| compound | symmetry | case | method | remark | result |
|---|---|---|---|---|---|
| BaPbGe₂O₆ | Fm3̄m | - | WC | - | bulk modulus 171 GPa |
| CuScAlSe₂Te₂ | C2 | - | PET-MAD-S 1.6 (machine-learned potential) | - | energy of formation -0.78 eV per atom |
| Ca₂HfGeO₆ | I4/m | - | DFT (PBEsol) | - | energy of formation -2.88 eV per atom |
| delafossite AgAlO2 | R-3m | - | HLE16 | - | median energy of the optical transitions 6.633 eV |
| Cu₅Zn₄Al | P4/mmm | - | DFT (r2SCAN) | - | density 8.043 g/cm³; mean distance to the nearest neighbour 2.533 Å; lattice constant a 2.978 Å; lattice constant c 14.11 Å; mean distance from the Al site to its 14 nearest neighbours 2.707 Å |
| La₂ScTe | R3̄m | - | LAK | doubtful: it includes the strain energy of another functional's geometry | energy of formation -0.62 eV per atom |
| Hf2TlC | P63/mmc | +3% uniaxial strain along [0001], other dimensions held | hybrid DFT (HSE06) | - | density of states within about 0.2 eV of the Fermi level 0.167 states/eV per atom |
| KRhSe₂ | R3̄m | +1% uniaxial strain along [0001] | DFT (PBEsol) | - | calculated band gap 0.68 eV |